According to r2SCAN on r2SCAN+rVV10 geometries, the reaction Si-O + NH3 → Si-NH2 + H-O of one molecule with one Si-O bond in amorphous phase of Y2Si2O7 (one scissile bond (1.61 Å, chosen for a low TS), attacked Si center bound to 4 O, leaving-group O to 1 Si and 2 Y at 120° and 130° to the scissile bond) (remark: the same calculation in r2SCAN+rVV10 missed its lab check on reaction energies; a learned potential made the glass; other bonds change too; the search is unsure in glasses with a metal; the attacked bond doesn't fully break) has a reaction energy (from the free gas and the empty glass, negative if favourable) of 0.65 eV.
At the HSE level, Ti at the Al position (Ti_{Al}) in cubic AlAs (charge-state-specific ground-state geometry) (remark: not checked against measurements) shows a transition level above the valence band top at a hydrostatic volume change of -1.5% (+1/0) of 0.665 eV, a transition level above the valence band top at a hydrostatic volume change of +1.5% (+1/0) of 0.628 eV, a transition level above the valence band top at -2% biaxial strain in the (001) plane in the most favourable orientation (+1/0) of 0.564 eV, a transition level above the valence band top at +2% biaxial strain in the (001) plane in the most favourable orientation (+1/0) of 0.470 eV, a transition level above the valence band top at -1% strain under uniaxial stress along [110] in the most favourable orientation (+1/0) of 0.583 eV and a transition level above the valence band top at +1% strain under uniaxial stress along [110] in the most favourable orientation (+1/0) of 0.605 eV.
According to GGA-PBEsol, randomly placed Ti atoms on Al sites in Al3Ti (I4/mmm) (D022 structure, 3.1 per 100 lattice sites, or 4% of the Al sites, begun with parallel moments) (remark: relaxed without spin) has a typical distance from Ti to the nearest Ti of 3.32 Å, a typical distance from Ti to the nearest Al of 2.70 Å and a typical distance from Al to the nearest Al of 2.70 Å.
According to DD-r2SCAN, the Sn–Al complex (Sn_{Si}–Al_{Si}) in low quartz (SiO2) (M_tot = 1 μ_B at q = 0, M_tot = 0 μ_B at q = -1) (remark: the pair isn't bound at some charges) has a mass-weighted displacement ΔQ between the charge states (0/-1) of 2.97 amu^½ Å and a largest displacement of an atom between the charge states (0/-1) of 0.20 Å.
According to transition-state theory on HSE06-D3(BJ)//r2SCAN+rVV10, the reaction GeH3SiH3(g) → GeH2SiH3* + H* (dissociative adsorption) at neighbouring atoms of two dimers in one row (bare Si and bare Si) on otherwise hydrogen-terminated Si(001) 2x1 surface (cell cross-section 2.36 nm² parallel to the surface) (remark: r2SCAN+rVV10 missed its lab check on barriers) has a log10 of the rate constant of crossing the barrier in s⁻¹ (from the adsorbed state, 1000 °C) of 12.0.
At the r2SCAN ΔSCF on r2SCAN+rVV10 geometries level, an N atom (in NH; bonded to H, and to O of the surface; donating an H bond to O) of reacted atomic N (turned into NH (with H from the slab, on O)) on hydroxylated α-Al2O3(0001), with 15.3 bridging OH per nm² (coverage 0.73 per nm²) (remark: not checked against measurements; other products may be lower; less sure, as electrons probably drifted into a level that the hole pulls down; about the mean of a spin-split line) shows a core-level N 1s binding-energy shift (relative to N bonded to 3 H in gaseous NH3) of -1.80 eV and a final-state (screening) part of the N 1s shift (relative to N bonded to 3 H in gaseous NH3) of -2.55 eV.
At the DD-r2SCAN level, the Si–Ag complex (Si_{Zn}–Ag_{Zn}) in zincite (ZnO) (charge-state-specific ground-state geometry) (remark: not checked against measurements) shows a relaxation volume (charge +1, Fermi level at the valence band top) of 5.5 Å³, a relaxation volume (charge +1, Fermi level at the conduction band bottom) of 8.0 Å³, a slope of the formation energy with tensile biaxial strain in the (001) plane (charge +1, Fermi level at the valence band top) of -79 meV/%, a slope of the formation energy with tensile strain under uniaxial stress along [100] (charge +1, Fermi level at the valence band top, minimum over orientations) of -41 meV/% and a slope of the formation energy with tensile strain under uniaxial stress along [100] (charge +1, Fermi level at the valence band top, maximum over orientations) of -11 meV/%.
At the HSE level, the vacancy–Sb complex (V_{O}–Sb_{Sn}) in rutile SnO2 (P42/mnm) (charge-state-specific ground-state geometry) (remark: not checked against measurements) shows a change in formation energy at a hydrostatic volume change of -1.5% (charge +1, Fermi level at the valence band top) of 11 meV, a change in formation energy at a hydrostatic volume change of +1.5% (charge +1, Fermi level at the valence band top) of -35 meV, a change in formation energy at -2% biaxial strain in the (001) plane (charge +1, Fermi level at the valence band top) of 21 meV, a change in formation energy at +2% biaxial strain in the (001) plane (charge +1, Fermi level at the valence band top) of -150 meV, a change in formation energy at -1% strain under uniaxial stress along [100] (charge +1, Fermi level at the valence band top) of 5 meV and a change in formation energy at +1% strain under uniaxial stress along [100] (charge +1, Fermi level at the valence band top) of -14 meV.
According to HISS, a Si vacancy near the SiO2/4H-SiC(11-20) interface (4H-SiC side of interface 1, depth 2.3 Å, site with 4 C neighbors) (remark: one site in one model; the defect moves or rebonds away from this site; a broken-symmetry spin state; the same calculation in HSE06 missed its lab check) has a transition level above valence band of 4H-SiC (0/-1) of 2.89 eV.
At the ωB97X-D3(BJ) level, the gas-phase protolysis TaH3Cp2 + HCOOH → TaH3(HCOO)Cp + CpH shows a Ta-C distance (reacting bond in the first reactant) of 2.38 Å, a Ta-C Mayer bond order (reacting bond in the first reactant) of 2.00, a Hirshfeld charge on the Ta in the first reactant of 0.25 e, a H-O distance (reacting bond in the second reactant) of 0.97 Å and a H-O Mayer bond order (reacting bond in the second reactant) of 0.95.
At the HSE06-D3//r2SCAN+rVV10 level, MeOH adsorbed on Ge(111), with one H on each top Ge atom (0.80 intact molecules per nm²) (remark: not checked against measurements) shows an adsorption energy (negative if bound) of -0.21 eV.
According to harmonic transition-state theory on RPBE//rev-vdW-DF2, the reaction Si3H8* → SiH3SiH2* + SiH3* on Si-terminated PtSi(011) (axes b < a < c) precovered with 3.8 CH3 per nm² (1.58 nm² of surface per periodic cell) (remark: the reactant is unbound in this method, so this means little) has a log10 of the forward rate constant in s⁻¹ (200 °C) of 2.1, a log10 of the forward rate constant in s⁻¹ (300 °C) of 3.8 and a log10 of the forward rate constant in s⁻¹ (400 °C) of 4.9.